crystal; space group; system; theory; remark; result
solid Ba(C11H14F6NO3)2 (C11H14F6NO3 has SMILES CCOCCOCCN=C(C=C([O-])C(F)(F)F)C(F)(F)F); -; molecular crystal, space group P21, 4 formula units per primitive cell; rev-vdW-DF2; "this method missed its lab check on differences between like compounds; this functional's sublimation energies depend on the pseudopotentials"; "static sublimation energy without vibrational contributions 187.3 kJ/mol; enthalpy of sublimation at 298 K, estimated as the static sublimation energy minus 2RT 182.3 kJ/mol; crystal dissociation energy into unrelaxed monomers 205.9 kJ/mol; ΔE_intra (crystal conformation → relaxed gas-phase conformation) -18.6 kJ/mol"
amorphous InGaZnO4 with 6.9 OH groups/nm²; -; "N atom (in C4H12N2Zr; bonded to 2 C and Zr, and to Ga of the surface) of the adsorbed product of the step O-H* + O-Zr(NMe2)3* → (O)2Zr(NMe2)2* + HNMe2 (earlier: Zr(NMe2)4 binds at O-H and loses NMe2 as HNMe2), coverage 0.86 per nm²"; PBEsol ΔSCF on r2SCAN+rVV10 geometries; "not checked against measurements; one small patch, and a learned potential made the glass; the surface is metastable, as it has a lower form; the product may have lower forms"; N 1s core-level shift relative to N bonded to 2 C and Zr in gas-phase Zr(NMe2)4 0.25 eV
bare α-quartz SiO2(0001), closed by siloxane bridges; -; Al atom (bonded to 2 C and Cl, and to O of the surface) of intact adsorbed AlMe2Cl, coverage 0.70 per nm²; r2SCAN ΔSCF on r2SCAN+rVV10 geometries; "its lab check passed, but had no case like this; its calibration, in a metal, may not carry over"; EB(Al 2p3/2) (adsorbate-free surface E_vac = 0, calibrated to one experimental line) 79.03 eV
polar orthorhombic (Pca21) HfO2 with La on 6.25% of the cation sites and compensating vacancies on 1.56% of the O sites; -; clamped to the polar phase's (111) plane at -3% biaxial strain, in its own lowest orientation, one quasi-random Hf30La2O63 cell; r2SCAN meta-GGA; not checked against measurements; energy relative to the polar o-phase (Pca2_1) film -1.5 meV per formula unit
amorphous Ga-Zn oxide (Ga:Zn = 1:1); -; "O atom (bonded to 1 Ga and 3 Zn; to 1 Ga and 2 Zn without the defect; 2.04 Å from the defect) at interstitial H (charge -1; as a hydroxyl; nearest metals Ga at 2.5 Å, Zn at 2.6 Å, Zn at 2.8 Å, Zn at 2.8 Å and Ga at 3.1 Å)"; r2SCAN meta-GGA; "not checked against measurements; a learned potential made the glass; metals trap two of the electrons; includes a lasting rearrangement of the glass; without the cell's charged background, about 0.2 eV higher per unit of positive charge; with the core hole its sign may differ"; "initial-state O 1s core-level shift (CLS) from the mean O binding energy in the defect-free film -0.31 eV; O 1s binding energy shift without final-state effects, relative to the same atom in the absence of the defect 0.26 eV"
NiAl; Pm-3m; randomly placed Ru atoms on Ni sites, 2.8 per 100 lattice sites, or 6% of the Ni sites, atoms at rest, averaged over directions; LDA + Kubo-Greenwood on PBEsol geometries; -; "residual electrical resistivity 14.8 micro-ohm cm; residual electrical resistivity normalized by defect concentration 5.2 μΩ cm per % of sites"
ordered Hf0.5Zr0.5O2; Pc, monoclinic; Ta–H defect pair (Ta_Hf–H_i), polar orthorhombic phase, Hf and Zr in alternate (001) planes, charge -2; r2SCAN meta-GGA; -; "mean Bader charge on 2 O atoms at 1.9 Å from the defect centre -1.29 e; q_Bader(O) for one atom 2.0 Å from the defect center -1.30 e; q_Bader(Hf) for one atom 2.6 Å from the defect center 2.57 e; q_Bader(Zr) for one atom 2.7 Å from the defect center 2.61 e; mean Bader charge on 2 O atoms at 2.8 Å from the defect centre -1.33 e; q_Bader(Zr) for one atom 2.9 Å from the defect center 2.43 e"
conversion of HOCl and SiH(OH)2(SiH3) to HCl and Si(OH)3(SiH3) in an aqueous medium; -; undissociated molecules at 1 mol/L in pure water, no explicit solvent; DLPNO-CCSD(T)/CBS//B3LYP-D4 plus ωB97M-V/SMD solvation; checked against only a few measurements; reaction Gibbs energy ΔrG at 25 °C -369.4 kJ/mol
Si(Hf) substitutional point defect at the 180° domain wall with (010) wall plane in FE orthorhombic Pca2_1 Hf0.5Zr0.5O2; -; with the tetragonal pattern reversed and the polar layers in register, which is locally Pbca, cations ordered in planes that alternate along c, at +1% biaxial strain across the polar axis, charge 0, defect at (0, 0, 0) of the non-polar parent's cell, one defect per 53 Å² of wall, wall moving with oxygen crossing the cation plane; r2SCAN on r2SCAN+rVV10 geometries; not checked against measurements; energy barrier for moving the defect-free domain wall over the same wall area 0.820 eV
rs-Al0.67Sc0.33N with 4.17 cation% Zn and 4.17 cation% Si; -; stress-free, one quasi-random Al28Sc16Si2Zn2N48 cell; DFT-LDA; not checked against measurements; a-axis lattice constant 4.179 Å
Hf; P63/mmc; in shear on (0001) along [1-100], other stresses relaxed; RPBE; -; "τ_true(γ = 14.8%) 5.55 GPa; τ_true(γ = 15.8%) 5.52 GPa; τ_true(γ = 17.5%) 5.02 GPa"
NbSi2 (niobium disilicide); P6222, hexagonal; vacancy-assisted Ca migration, on Si's site, paired with a vacancy of Si, rich limits set by the pure elements or spontaneous vacancies, ignoring other compounds; PBEsol on r2SCAN geometries; "the same calculation in r2SCAN missed its lab check; diffusion in real samples may be far faster"; "Ea for diffusion, equilibrium cv, Nb-rich 2.25 eV; Ea for diffusion, equilibrium cv, Si-rich 3.24 eV"